r2SCAN ΔSCF predicts that Mg on Si's site next to interstitial K in α-quartz SiO2 (space group P3221) (charge -1, atom: K with 9 O at 2.40 to 3.01 Å, 1 Mg at 2.80 Å and 2 Si at 3.04 to 3.08 Å, part of the defect) (remark: such values missed their lab check, which had only other elements) has a K 2p binding energy minus that of interstitial potassium in charge state +1 of -2.30 eV, an initial-state K 2p binding-energy shift with respect to the K interstitial with charge +1 of -2.23 eV and a final-state contribution to the K 2p core-level shift relative to interstitial K in charge state +1 of -0.07 eV.
PBEsol on HSE06 geometries predicts that a vanadium interstitial defect in diamond cubic Si (charge 0, spin 5/2, about Td symmetry, nucleus: V with 10 Si at 2.49 to 2.73 Å, part of the defect and with the most spin) (remark: the ground state is unsure) has a Voronoi spin population of the atom of 2.213 electrons.
PBEsol (partly with r2SCAN force constants) + T-matrix and Boltzmann transport gives Al replacing Si (Al_Si) in 4H-SiC (4H phase, 1×10²⁰ cm⁻³ defects on Si h sites, charge state -1, at 300 K, within the RTA, without free-carrier scattering) (remark: the same calculation in r2SCAN missed its lab check on dopants that give free carriers; the defect's scattering is probably a little low) a ν at 50% cumulative κL of 4.3 THz and a phonon mean free path at 50% cumulative thermal conductivity of 1000 nm.
rev-vdW-DF2 predicts that the reaction Al(CH3)3Cl* + MoOCl3* → Al(CH3)2Cl* + MoO(CH3)Cl3* on Mo(321) (remark: this method puts whole depositions too far uphill) has a reaction energy at infinite separation of the adsorbed species of -0.32 eV.
RPBE on r2SCAN geometries gives the (0001) I1 intrinsic stacking fault in Ru (space group P6₃/mmc, #194) (3% tensile strain normal to the plane, including the work done against the constant normal stress) (remark: not checked against measurements) a fault energy per unit area of 238 mJ/m².
r2SCAN with semicore states predicts that an In atom (bonded to 5 O at 2.01 to 2.23 Å) in InGaZnO₄ (amorphous, low density, 5.24 g/cm³) (no defects, quench #3) (remark: such values missed their lab check, which had only other elements; a learned potential made the glass) has a ¹¹⁵In quadrupolar coupling constant C_Q of -373 MHz.
optB88-vdW//r2SCAN+rVV10 predicts that the reaction [C2H5O]* + HfCl4 → Cl* + [C2H5O]HfCl3 at a full inhibitor layer of ethanol (bound by EtOH → C2H5O* + ½ H2; 6.7 per nm²) on clean (100) surface of TiN (slab cell with a surface area of 1.78 nm²) (remark: not checked against measurements; from a constrained structure, not a true saddle; the constraint may raise the top) has a transition-state level, with the zero of energy at the separated reactants of 1.36 eV and a reaction barrier from the adsorbed state of 1.84 eV.
hybrid DFT (HSE06) gives N on O's site next to N on O's site in wurtzite ZnO (space group P63mc) (charge +1, spin 1/2, about C1 symmetry, nucleus: Zn with 3 O at 1.92 to 1.93 Å and 1 N at 2.16 Å, 2.16 Å from the atom with the most spin) (remark: this charge is never the stable one; the isotropic part lacks core polarization) a ⁶⁷Zn Fermi contact parameter a of 11.3 MHz and an axial component (A∥ − A_iso)/2 of the ⁶⁷Zn hyperfine tensor of 1.95 MHz.